First-principles data

OH-bearing amorphous HfO₂ with 6.7 OH per nm², recoil ejection of H from the surface, momentum imparted along the outward normal to the topmost atom, H, held to the surface by 1 H-O bond, 1.19 nm² surface cell at 0 K by RPBE on r2SCAN geometries (remark: not checked against measurements; a learned potential made the glass) -> vertical dissociation energy for removing a neutral hydrogen atom at fixed geometry 4.97 eV
Pd_5 on W(110)-(2×1)-O (0.5 ML, threefold hollow sites), lowest-energy isomer identified, without surface reaction by r2SCAN+rVV10 (remark: this method missed its lab check; a larger cell may hold a lower, longer shape; rests on an intact structure that is metastable against reacting with the surface; this method wrongly makes the bulk metal magnetic; the flat form isn't level) -> E/atom above the bulk metal 0.49 eV
a-In-Ga-O (cation ratio In:Ga = 1:2), O atom (neighbours Ga at 1.84 Å (which has 4 O), Ga at 1.91 Å (5 O), Ga at 1.93 Å (3 O); 2.57 Å from the defect) at an O vacancy with one H 2.4 Å away (charge 0; as H on metal; the missing O was bonded to 2 In and 1 Ga; the metals nearest to the vacant site are Ga at 1.7 Å, In at 2.0 Å, In at 2.6 Å, In at 3.1 Å and Ga at 3.5 Å) by HSE06 on r2SCAN geometries (remark: a learned potential made the glass; this form is never the stable one in HSE06) -> N_s↑ − N_s↓ in the atom's PAW sphere 0.007 electrons, p-projected spin density integrated over the atomic PAW sphere 0.045 electrons
(111)-oriented silicon in which every top surface atom carries one Cl atom, etch step (*Si)3SiCl + NH3(g) → (*Si)3Si(NH2) + HCl(g) (NH3 replacing Cl), 1.15 nm² surface cell by r2SCAN+rVV10 (remark: this method missed its lab check on barriers) -> E_act (adsorbed reactants → TS) 0.93 eV, energy of the transition state with respect to the infinitely separated reactants 0.80 eV, E(TS) − E(adsorbed products) 0.68 eV, ΔE_overall (maximum of later-state minus earlier-state energy, incl. desorption) 0.93 eV